formula & system & method & remark & ΔE_seg of Si from the film centre (favourable if < 0) [eV per Si] \\
\hline
substrate-free ZrO₂ film 6 cation layers thick, cut parallel to the (101) plane of the tetragonal P42/nmc crystal & indexed on a 3.6 × 3.6 × 5.2 Å cell, bare, doped with 1 Si for Zr per 45 Å² cell, dopants in the outermost cation layer & one-shot HSE06 on r2SCAN+rVV10 orbitals and geometries & the same calculation in r2SCAN+rVV10 missed its lab check & -0.214 \\
substrate-free Hf₀.₅Zr₀.₅O₂ film 6 cation layers thick, cut parallel to the (101) plane of the tetragonal P42/nmc crystal & indexed on a 3.6 × 3.6 × 5.2 Å cell, Hf and Zr in alternate planes, bare, doped with 1 Si for Hf per 45 Å² cell, dopants in the second cation layer & PBEsol on r2SCAN+rVV10 geometries & the same calculation in r2SCAN+rVV10 missed its lab check & -0.069 \\
substrate-free HfO₂ film 6 cation layers thick, cut parallel to the (101) plane of the tetragonal P42/nmc crystal & indexed on a 3.6 × 3.6 × 5.2 Å cell, 1×2 cell, bare, doped with 1 Si for Hf per 89 Å² cell, dopants in the outermost cation layer & r2SCAN on r2SCAN+rVV10 geometries & the same calculation in r2SCAN+rVV10 missed its lab check; the doped film is only metastable & -0.403 \\